Computed values

r2SCAN meta-GGA predicts that La2Cr2O3Se2 in I4/mmm has a maximum altermagnetic splitting ΔE<sub>max</sub> of 0.49 eV, an average altermagnetic spin splitting of 0.106 eV and an energy of the lowest non-altermagnetic order relative to the lowest altermagnetic order of 0.0 meV per magnetic atom.
r2SCAN+U gives Mg2NiMnO4 in Cc a maximum altermagnetic splitting ΔE<sub>max</sub> of 0.07 eV and an energy of the lowest non-altermagnetic order relative to the lowest altermagnetic order of 14.9 meV per magnetic atom.
r2SCAN meta-GGA predicts that Ca2Cu3O4Cl2 in I4/mmm has a maximum altermagnetic splitting ΔE<sub>max</sub> of 0.10 eV, an average altermagnetic spin splitting of 0.017 eV and an energy of the lowest non-altermagnetic order relative to the lowest altermagnetic order of 0.5 meV per magnetic atom.
r2SCAN+U+rVV10 predicts that MnCoF<sub>4</sub> in No. 109 has a maximum altermagnetic splitting ΔE<sub>max</sub> of 0.17 eV, an average altermagnetic spin splitting of 0.042 eV and an energy of the lowest non-altermagnetic order relative to the lowest altermagnetic order of 7.3 meV per magnetic atom.
r2SCAN+U predicts that orthorhombic perovskite FeNaF<sub>3</sub> has a maximum altermagnetic splitting ΔE<sub>max</sub> of 0.01 eV, an average altermagnetic spin splitting of 0.003 eV and an energy of the lowest non-altermagnetic order relative to the lowest altermagnetic order of 8.5 meV per magnetic atom.
r2SCAN+rVV10 predicts that MnAgCl<sub>3</sub> in No. 182 has a maximum altermagnetic splitting ΔE<sub>max</sub> of 0.31 eV, an average altermagnetic spin splitting of 0.053 eV and an energy of the lowest non-altermagnetic order relative to the lowest altermagnetic order of 12.1 meV per magnetic atom.
r2SCAN meta-GGA gives FeIBr2 in C2/c a maximum altermagnetic splitting ΔE<sub>max</sub> of 0.62 eV, an average altermagnetic spin splitting of 0.084 eV and an energy of the lowest non-altermagnetic order relative to the lowest altermagnetic order of 26.2 meV per magnetic atom.
r2SCAN meta-GGA gives LiMn2CuAs2 in P4222 a maximum altermagnetic splitting ΔE<sub>max</sub> of 0.42 eV, an average altermagnetic spin splitting of 0.069 eV and an energy of the lowest non-altermagnetic order relative to the lowest altermagnetic order of 19.1 meV per magnetic atom.
r2SCAN meta-GGA predicts that chalcopyrite FeAgSe<sub>2</sub> has a maximum altermagnetic splitting ΔE<sub>max</sub> of 0.18 eV and an energy of the lowest non-altermagnetic order relative to the lowest altermagnetic order of 69.1 meV per magnetic atom.
r2SCAN meta-GGA predicts that CaMn2Cu3P3 in Amm2 has a maximum altermagnetic splitting ΔE<sub>max</sub> of 0.69 eV, an average altermagnetic spin splitting of 0.118 eV and an energy of the lowest non-altermagnetic order relative to the lowest altermagnetic order of 33.0 meV per magnetic atom.
r2SCAN+U gives Fe<sub>2</sub>LiF<sub>6</sub> in No. 102 a maximum altermagnetic splitting ΔE<sub>max</sub> of 0.02 eV, an average altermagnetic spin splitting of 0.007 eV and an energy of the lowest non-altermagnetic order relative to the lowest altermagnetic order of 2.6 meV per magnetic atom.
r2SCAN+U predicts that CrF3 in Imma has a maximum altermagnetic splitting ΔE<sub>max</sub> of 0.08 eV, an average altermagnetic spin splitting of 0.013 eV and an energy of the lowest non-altermagnetic order relative to the lowest altermagnetic order of 1.9 meV per magnetic atom.
r2SCAN meta-GGA predicts that Sr$_{2}$CuCoO$_{4}$ in #132 has a maximum altermagnetic splitting ΔE<sub>max</sub> of 0.52 eV, an average altermagnetic spin splitting of 0.089 eV and an energy of the lowest non-altermagnetic order relative to the lowest altermagnetic order of 0.1 meV per magnetic atom.
r2SCAN meta-GGA predicts that MnMgSe<sub>2</sub> in No. 17 has a maximum altermagnetic splitting ΔE<sub>max</sub> of 0.42 eV, an average altermagnetic spin splitting of 0.094 eV and an energy of the lowest non-altermagnetic order relative to the lowest altermagnetic order of 7.3 meV per magnetic atom.
r2SCAN+U+rVV10 gives Cr<sub>2</sub>CsCl<sub>4</sub>F<sub>3</sub> in No. 141 a maximum altermagnetic splitting ΔE<sub>max</sub> of 0.21 eV, an average altermagnetic spin splitting of 0.043 eV and an energy of the lowest non-altermagnetic order relative to the lowest altermagnetic order of 6.4 meV per magnetic atom.
r2SCAN+U gives Mn<sub>2</sub>CuF<sub>6</sub> in No. 14 a maximum altermagnetic splitting ΔE<sub>max</sub> of 0.28 eV, an average altermagnetic spin splitting of 0.056 eV and an energy of the lowest non-altermagnetic order relative to the lowest altermagnetic order of 0.7 meV per magnetic atom.
r2SCAN+U gives CoO in No. 131 a maximum altermagnetic splitting ΔE<sub>max</sub> of 1.40 eV, an average altermagnetic spin splitting of 0.302 eV and an energy of the lowest non-altermagnetic order relative to the lowest altermagnetic order of 21.8 meV per magnetic atom.
r2SCAN meta-GGA gives AlCu<sub>3</sub>Rb<sub>2</sub>F<sub>12</sub> in No. 5 a maximum altermagnetic splitting ΔE<sub>max</sub> of 0.40 eV, an average altermagnetic spin splitting of 0.054 eV and an energy of the lowest non-altermagnetic order relative to the lowest altermagnetic order of 0.0 meV per magnetic atom.
r2SCAN+U+rVV10 predicts that FeBr<sub>2</sub> in No. 58 has a maximum altermagnetic splitting ΔE<sub>max</sub> of 0.43 eV, an average altermagnetic spin splitting of 0.056 eV and an energy of the lowest non-altermagnetic order relative to the lowest altermagnetic order of 13.2 meV per magnetic atom.
r2SCAN+U predicts that Fe<sub>2</sub>GeO<sub>4</sub>F in No. 15 has a maximum altermagnetic splitting ΔE<sub>max</sub> of 0.37 eV, an average altermagnetic spin splitting of 0.100 eV and an energy of the lowest non-altermagnetic order relative to the lowest altermagnetic order of 8.0 meV per magnetic atom.
r2SCAN+U gives 6H-MnRbCl<sub>3</sub> a maximum altermagnetic splitting ΔE<sub>max</sub> of 0.02 eV and an energy of the lowest non-altermagnetic order relative to the lowest altermagnetic order of 5.6 meV per magnetic atom.
r2SCAN+U+rVV10 gives Mn2CrI6 in P21/c a maximum altermagnetic splitting ΔE<sub>max</sub> of 0.13 eV, an average altermagnetic spin splitting of 0.031 eV and an energy of the lowest non-altermagnetic order relative to the lowest altermagnetic order of 0.1 meV per magnetic atom.
r2SCAN meta-GGA gives Os<sub>2</sub>SrO<sub>6</sub> in No. 155 a maximum altermagnetic splitting ΔE<sub>max</sub> of 0.10 eV and an energy of the lowest non-altermagnetic order relative to the lowest altermagnetic order of 97.7 meV per magnetic atom.
r2SCAN+U+rVV10 predicts that MnClF in No. 31 has a maximum altermagnetic splitting ΔE<sub>max</sub> of 0.27 eV, an average altermagnetic spin splitting of 0.054 eV and an energy of the lowest non-altermagnetic order relative to the lowest altermagnetic order of 3.6 meV per magnetic atom.